Computed values

Formula & Symmetry & Method & Result & lab value \\
\hline
orthorhombic RhPtIn & Pnma & PBE & density 13.79 g/cm³; energy above competing phases 48 meV/atom; cohesive energy 4.83 eV/atom; states at Fermi level 0.68 per eV per atom & - \\
β-Pb$_{3}$(PO$_{4}$)$_{2}$ & R$\bar{3}$m & r2SCAN+rVV10 & density 7.78 g/cm³; energy above competing phases 5 meV/atom; cohesive energy 5.12 eV/atom & Pb3(PO4)2 (low-temperature monoclinic, C2/c): density = 7.43 g/cm³ (single crystal, X-ray density) \\